{"compound": "orthorhombic In8 La2 Rh1", "space_group": "Cmmm", "system": "Pb(In) (site 1 of 3), 1 in 24", "method": "DFT-r2SCAN", "energy of substitution [eV]": 0.0}
{"compound": "orthorhombic Cd1 Ge1 Rb2", "space_group": "Cmcm", "system": "Si(Ge), 1 in 8", "method": "DFT (LDA)", "remark": "doubtful: it includes the strain energy of another functional's geometry", "energy of substitution [eV]": 0.5}
{"compound": "triclinic Cu3 Nb2 O8", "space_group": "P-1", "system": "Ge(Nb), 1 in 4", "method": "DFT-PBEsol", "remark": "not the ground state", "energy of substitution [eV]": 4.6}
{"compound": "hexagonal La2 Pt3 Sn1", "space_group": "P63/mmc", "system": "In(Sn), 1 in 6", "method": "MACE-MPA-0 (machine-learned potential)", "energy of substitution [eV]": 0.6}
{"compound": "triclinic Mo1 Nb1 Se8 Ti2", "space_group": "P1", "system": "Sb(Se) (site 1 of 4), 1 in 32", "method": "rVV10", "energy of substitution [eV]": 1.7}
{"compound": "trigonal C2 N1 Zr6", "space_group": "P-31m", "system": "Nb(Zr), 1 in 18", "method": "GAM", "remark": "doubtful: it includes the strain energy of another functional's geometry", "energy of substitution [eV]": 0.4}
{"compound": "tetragonal Mg1 Rh6 W1", "space_group": "P4/mmm", "system": "Ca(Mg), 1 in 4", "method": "r²SCAN+SOC", "energy of substitution [eV]": 0.7}
{"compound": "hexagonal S2 Se6 Ta1 W3", "space_group": "P-6m2", "system": "Sb(Se) (site 1 of 3), 1 in 18", "method": "HSE06+D3(BJ)", "energy of substitution [eV]": 1.8}
{"compound": "CaCo6As4", "space_group": "P-6m2", "system": "Pd substituting for Co (11-fold site), 1 in 18", "method": "DFT-r2SCAN", "remark": "doubtful: the cells may be in different spin or electronic states, so their differences needn't come from the stated change", "energy of substitution [eV]": -0.1}
{"compound": "orthorhombic Al6 Co1 Ni4 Rh1", "space_group": "Pmm2", "system": "Au(Ni) (site 4 of 4), 1 in 8", "method": "r²SCAN+rVV10", "remark": "doubtful: it includes the strain energy of another functional's geometry", "energy of substitution [eV]": 1.1}
{"compound": "NiAs-type titanium monoselenide", "system": "Pb(Ti), 1 in 18", "method": "r²SCAN+rVV10", "energy of substitution [eV]": 3.9}
{"compound": "TlTe", "space_group": "C2/c", "system": "In substituting for Tl, 1 in 16", "method": "DFT-HSE06", "remark": "doubtful: it includes the strain energy of another functional's geometry", "energy of substitution [eV]": 0.2}